DFT results

| compound | symmetry | case | theory | remark | result | experiment |
|---|---|---|---|---|---|---|
| NiFe | P-6m2 | - | r²SCAN+rVV10 | - | density of states within about 0.2 eV of the Fermi level 0.685 states/eV per atom; mean Fermi velocity 4.001 10⁵ m/s; spin polarisation near the Fermi level -62.22 %; largest spin moment on one atom 2.729 μB | Fe0.5Ni0.5 (alloy, Fm-3m): ordered moment 2.54 μB (single crystal, for Fe, 300 K, disordered, neutron scattering) |
| cubic perovskite caesium cadmium fluoride | Pm-3m | -2% uniaxial strain along [110] | PET-MAD-S 1.6+D3(BJ) (machine-learned potential) | - | energy relative to the unstrained cell 1.576 meV/atom; uniaxial stress, positive in tension -1.396 GPa | - |
| MgZnAl4O8 | F-43m | - | DFT (r2SCAN) | - | theoretical band gap 5.01 eV | - |
| CaZn2P2 | P-3m1 | +0.75% biaxial strain in the (11-20) plane | DFT-PBEsol | - | lowest optical phonon at the zone centre (negative if imaginary) 90.09 cm⁻¹ | - |
| ScGaN2 | P3m1 | - | r²SCAN+rVV10 | - | volume 12.9 Å³ per atom | - |
| HfSiC2 | P3m1 | - | PET-MAD-S 1.6 (machine-learned potential) | - | volume 13.1 Å³ per atom | - |
| AgVS2 | C2/m | on the lattice of AgCrS2 | DFT-PBEsol | - | mean distance to the nearest neighbour 2.322 Å; mean distance from the V site to its 6 nearest neighbours 2.367 Å | - |
| CsAu2Cl3 | Cmcm | - | rev-vdW-DF2 | doubtful: it relaxed to a cell whose proportions differ from the given one's by over 8% | hole mass (harmonic mean over directions) 0.926 m_e | - |